{"formula": "Cu2O(100) with 5.6 bridging OH per nm² (a model of copper's native oxide)", "case": "reaction O-H* + Ru(tmm)(CO)3 → O-Ru(CO)3(tmm·H)* (Ru(tmm)(CO)3 = tricarbonyl(trimethylenemethane)ruthenium) at a full inhibitor layer of bis(dimethylamino)dimethylsilane (bound by SiMe2(NMe2)2 + H* → SiC4H12N* + C2H7N; 1.4 per nm²), 1.43 nm² cell", "xc": "rev-vdW-DF2//r2SCAN+rVV10", "remark": "not checked against measurements", "saddle-point energy relative to the isolated reactants [eV]": 1.02, "ΔE‡ (from the adsorbed state) [eV]": 1.51, "shift of the transition-state energy by the inhibitor, inhibited less uninhibited surface, each at its best site [eV]": 0.62, "reaction energy to the adsorbed products, relative to the separated reactants [eV]": 0.52}
{"formula": "clean Ru(0001) surface", "case": "reaction MoO2Cl2 → MoO2Cl* + Cl* at a full inhibitor layer of butylphosphonic acid (bound by BuPO3H2 → PC4H10O3* + ½ H2; 5.7 per nm²), less one molecule per cell,, A = 1.57 nm² per cell", "xc": "r2SCAN+rVV10", "remark": "not checked against measurements; from a constrained structure, not a true saddle; the reference layer relaxed to a lower form", "saddle-point energy relative to the isolated reactants [eV]": -2.33, "ΔE‡ (from the adsorbed state) [eV]": 0.31}
{"formula": "a-Si3N4 with 4.3 NH2/nm² and 4.3 NH/nm²", "case": "reaction [CH3O3S]* + Ru(tmm)(CO)3 → [CH3O3S]Ru(tmm)(CO)2* + CO (Ru(tmm)(CO)3 = tricarbonyl(trimethylenemethane)ruthenium) at a full inhibitor layer of methanesulfonic acid (bound by MeSO3H + NH2* → CH3SO3* + NH3; 3.4 per nm²), A = 1.16 nm² per cell", "xc": "rev-vdW-DF2//r2SCAN+rVV10", "remark": "not checked against measurements; an unconfirmed saddle; its edge-sharing tetrahedra may be unusually reactive; one patch of a glass that a learned potential made; the slab has a lower form", "saddle-point energy relative to the isolated reactants [eV]": 1.36, "ΔE‡ (from the adsorbed state) [eV]": 1.90}
{"formula": "clean (100) surface of TiN", "case": "reaction MoOF4 → MoOF4* (between the inhibitors) at a full inhibitor layer of butanethiol (bound by BuSH → C4H9S* + ½ H2; 5.6 per nm²), less one molecule per cell,, A = 1.78 nm² per cell", "xc": "optB88-vdW//r2SCAN+rVV10", "remark": "not checked against measurements; the reference layer relaxed to a lower form; the top may be a constrained point on the way into the layer", "saddle-point energy relative to the isolated reactants [eV]": -0.41}
{"formula": "clean Mo(110) surface", "case": "reaction InCp → C5H4In* + H* (by C-H scission; InCp = (cyclopentadienyl)indium), A = 1.12 nm² per cell", "xc": "r2SCAN+rVV10", "remark": "this method missed its lab check on barriers; a higher saddle may lie on the way", "saddle-point energy relative to the isolated reactants [eV]": -2.38}
{"formula": "Si(001)-2x1:Cl", "case": "reaction SiH2(g) + Cl* → SiH2Cl* (insertion in a surface bond) at a surface Ge atom next to Ge, A = 2.36 nm² per surface cell", "xc": "ωB97M-V//r2SCAN+rVV10 with a CCSD(T) cluster correction", "remark": "not checked against measurements; a lower path may exist; a structure isn't fully relaxed", "energy of the transition state above the separated reactants [eV]": -1.55}
{"formula": "amorphous TiO2 with 4.1 OH per nm²", "case": "reaction [C6H6N]* + Ru(tmm)(CO)3 → [C6H6N]Ru(tmm)(CO)2* + CO (Ru(tmm)(CO)3 = tricarbonyl(trimethylenemethane)ruthenium) at a full inhibitor layer of aniline (bound by aniline + OH* → C6H6N* + H2O; 2.7 per nm²), less one molecule per cell,, 1.46 nm² cell", "xc": "HSE06-D3(BJ)//r2SCAN+rVV10", "remark": "not checked against measurements; from a constrained structure, not a true saddle; one patch of a glass that a learned potential made", "saddle-point energy relative to the isolated reactants [eV]": 1.28, "ΔE‡ (from the adsorbed state) [eV]": 2.13}
{"formula": "amorphous Al2O3 surface with an OH density of 7.2 nm⁻²", "case": "reaction Mo(cht)(CO)3 → Mo(cht)(CO)2* + CO (Mo(cht)(CO)3 = tricarbonyl(cycloheptatriene)molybdenum) at a full inhibitor layer of bis(dimethylamino)dimethylsilane (bound by SiMe2(NMe2)2 + H* → SiC4H12N* + C2H7N; 1.8 per nm²), A = 1.11 nm² per cell", "xc": "rev-vdW-DF2//r2SCAN+rVV10", "remark": "not checked against measurements; from a constrained structure, not a true saddle; one patch of a glass that a learned potential made; the constraint may raise the top; the slab has a lower form", "saddle-point energy relative to the isolated reactants [eV]": 1.99, "ΔE‡ (from the adsorbed state) [eV]": 2.59, "shift of the transition-state energy by the inhibitor, inhibited less uninhibited surface, each at its best site [eV]": 1.56}
{"formula": "methyl-terminated OSG (SiCOH) with Me/Si ≈ 0.67 (Si27C18O45H54 cell)", "case": "reaction Si-CH3 + HBr → Si-Br + CH4 of one molecule with one Si-CH3 bond, lowest among the bonds of this kind examined", "xc": "PBE0-D3(BJ) on r2SCAN+rVV10 geometries", "remark": "barely checked against measurements; the glass is a bond-switching model; probably about 0.2 eV too low, to judge by coupled cluster on molecules", "energy of the activated complex relative to the free gas and the bare glass [eV]": 1.23}
{"formula": "amorphous SiO2 surface with an OH density of 4.1 nm⁻²", "case": "reaction O-H* + MoCl5 → O-MoCl4* + HCl at a full inhibitor layer of tris(dimethylamino)(methyl)silane (bound by SiMe(NMe2)3 + H* → SiC5H15N2* + C2H7N; 1.4 per nm²), less one molecule per cell,, A = 1.45 nm² per cell", "xc": "rev-vdW-DF2//r2SCAN+rVV10", "remark": "not checked against measurements; one patch of a glass that a learned potential made; the slab has a lower form", "saddle-point energy relative to the isolated reactants [eV]": -0.40, "ΔE‡ (from the adsorbed state) [eV]": 0.72, "shift of the transition-state energy by the inhibitor, inhibited less uninhibited surface, each at its best site [eV]": -0.09, "reaction energy to the adsorbed products, relative to the separated reactants [eV]": -0.58, "reaction energy from the separated reactants to the separated products [eV]": -0.24}
{"formula": "amorphous MoO3 with 4.1 OH per nm² (a model of molybdenum's native oxide)", "case": "reaction Hf(OiPr)4 → Hf(OiPr)3* + OiPr* (Hf(OiPr)4 = tetraisopropoxohafnium), 1.46 nm² cell", "xc": "optB88-vdW//r2SCAN+rVV10", "remark": "r2SCAN+rVV10 missed its lab check on barriers; from a constrained structure, not a true saddle; one patch of a glass that a learned potential made", "saddle-point energy relative to the isolated reactants [eV]": -1.88}
{"formula": "otherwise hydrogen-terminated 4H-SiC(0001) surface with steps one bilayer high", "case": "reaction SiH2(g) + CH3* → CH2(SiH3)* (insertion in a surface bond) at a surface C atom at a step's edge, co-adsorbed H on an adjacent C, slab supercell with 2.62 nm² surface area per side", "xc": "RPBE//r2SCAN+rVV10", "remark": "not checked against measurements; a structure isn't fully relaxed", "energy of the transition state above the separated reactants [eV]": 0.73}